| compound | symmetry | case | functional | remark | isotropic ⁶⁷Zn hyperfine coupling a [MHz] | axial ⁶⁷Zn hyperfine coupling b (A∥ = a + 2b) [MHz] |
|---|---|---|---|---|---|---|
| wurtzite ZnO | P63mc | Pt on Zn's site, charge +1, spin 1/2, about Cs symmetry, nucleus: Zn with 4 O at 1.95 to 2.03 Å, 3.07 Å from the atom with the most spin | HSE06 | rough, as it's sensitive to the k-mesh; the isotropic part lacks core polarization | -5.20 | 0.16 |